Computed values

[r2SCAN] PdPt2Ni5 (Cmmm): DOS within ~0.4 eV of EF = 1.137 states/eV per atom, electron spin polarization in an energy window around EF = -68.12 %, maximum local spin moment = 0.890 μ_B
[r2SCAN+D3(BJ)-ATM] Pt5GaAs (P4/mmm, No. 123): DOS within ~0.4 eV of EF = 0.206 states/eV per atom
[HSE06] MgZrAu6 (C2/m), Ta substituting for Zr, 1 in 4: DOS within ~0.4 eV of EF = 0.274 states/eV per atom
[r2SCAN] Ta2GaC MAX phase (P63/mmc), Sn substituting for Ta, 1 in 16: DOS within ~0.4 eV of EF = 0.347 states/eV per atom
[LDA] Ag2In5 (I4/mmm, No. 139), Ge_{In} defect (site 2 of 3), site fraction 1/25: DOS within ~0.4 eV of EF = 0.388 states/eV per atom
[r2SCAN] WFe2Ni (I-4m2, No. 119), Mn_{W} defect, site fraction 1/8: DOS within ~0.4 eV of EF = 0.724 states/eV per atom, electron spin polarization in an energy window around EF = -27.32 %, total magnetic moment per cell = 32.5 μ_B, maximum local spin moment = 3.278 μ_B
[r2SCAN] SrMg5In2 (Immm, No. 71), Ge_{In} defect, site fraction 1/6: DOS within ~0.4 eV of EF = 0.341 states/eV per atom
[LDA] CaCu2Ga3 (P6/mmm, No. 191), Au_{Cu} defect, site fraction 1/12: DOS within ~0.4 eV of EF = 0.263 states/eV per atom
[r2SCAN] MgTaRh2 (I4/mmm, No. 139): DOS within ~0.4 eV of EF = 0.406 states/eV per atom
[r2SCAN] Ti3Ta2Nb2N7 (Cm, No. 8): DOS within ~0.4 eV of EF = 0.489 states/eV per atom
[rVV10] W3VS7Te (P3m1, No. 156): DOS within ~0.4 eV of EF = 0.185 states/eV per atom, electron spin polarization in an energy window around EF = -27.80 %, maximum local spin moment = 0.656 μ_B
[HSE06] PtCu5Zn6 (Immm, No. 71): DOS within ~0.4 eV of EF = 0.221 states/eV per atom
[AM05] W2Si (I4/mcm): DOS within ~0.4 eV of EF = 0.588 states/eV per atom
[optB86b-vdW] HfTa2Cr8Al (P3m1), neutral Ta vacancy (next to 3 Al, 12 Cr and 1 Ta), 36-atom cell: DOS within ~0.4 eV of EF = 0.963 states/eV per atom
[AM05] Ti2MnPt2CuAl2 (P-4m2, No. 115), neutral V_{Pt} defect (site 2 of 2), periodic cell with 32 atoms: DOS within ~0.4 eV of EF = 0.547 states/eV per atom
[PBEsol] Mg14GaSn (P-6m2), neutral Ga-on-Mg antisite (next to 2 Ga and 10 Mg), 32-atom cell: DOS within ~0.4 eV of EF = 0.418 states/eV per atom
[GAM] Hf6CoP2 (P31m), Nb substituting for Hf (14-fold site), 1 in 18: DOS within ~0.4 eV of EF = 0.635 states/eV per atom
[TASK] Ca2Pd3AuAs4 (P-4m2), neutral As vacancy (site 3 of 3), 40-atom cell: DOS within ~0.4 eV of EF = 0.382 states/eV per atom
[LDA] Zr6IrTe2 (P31m, No. 157): DOS within ~0.4 eV of EF = 0.736 states/eV per atom
[r2SCAN] Nb4Co6GaGe (P-6m2): DOS within ~0.4 eV of EF = 1.138 states/eV per atom
[GAM] Ir3PtGe4 (Pm): DOS within ~0.4 eV of EF = 0.311 states/eV per atom
[r2SCAN+SOC] TaRu2RhAl2 (P4mm, No. 99), neutral Rh_{Al} defect (next to 5 Al, 4 Rh, 4 Ru and 1 Ta), periodic cell with 48 atoms: DOS within ~0.4 eV of EF = 0.541 states/eV per atom
[LDA] ordered Ba0.5Ca0.5RhGe (P4mm, No. 99), neutral Ge_{Rh} defect, periodic cell with 24 atoms: DOS within ~0.4 eV of EF = 0.610 states/eV per atom
[PBEsol] Fe3Co2Ni5 (P3m1): DOS within ~0.4 eV of EF = 1.294 states/eV per atom, electron spin polarization in an energy window around EF = -34.68 %, maximum local spin moment = 2.366 μ_B
[HSE06] Sc3Hf2N4 (C2/m, No. 12): DOS within ~0.4 eV of EF = 0.233 states/eV per atom
[TPSS] LaIr4Se8 (R-3m, No. 166): DOS within ~0.4 eV of EF = 0.454 states/eV per atom
[HISS] NbTi5O12 (C2/m, No. 12), neutral V_{Ti} defect (site 3 of 3), periodic cell with 36 atoms: DOS within ~0.4 eV of EF = 0.240 states/eV per atom
[r2SCAN+SOC] LaZn3Si (I4mm, No. 107), neutral V_{Zn} defect (4-fold site), periodic cell with 25 atoms: DOS within ~0.4 eV of EF = 0.315 states/eV per atom
[r2SCAN] Fe2RhPd9 (P4/mmm, No. 123): DOS within ~0.4 eV of EF = 0.877 states/eV per atom, electron spin polarization in an energy window around EF = -49.22 %, maximum local spin moment = 3.593 μ_B
[HSE06] LuPdAl (P31m, No. 157), Ag_{Pd} defect (6-fold site), site fraction 1/9: DOS within ~0.4 eV of EF = 0.492 states/eV per atom
[PBEsol] Y3InN2 (P63/mmc, No. 194), Hf_{Y} defect (6-fold site), site fraction 1/18 (remark: doubtful): DOS within ~0.4 eV of EF = 0.417 states/eV per atom
[r2SCAN] ScZn2Ge (P4/mmm, No. 123), neutral Sc_{Ge} defect, periodic cell with 32 atoms: DOS within ~0.4 eV of EF = 0.396 states/eV per atom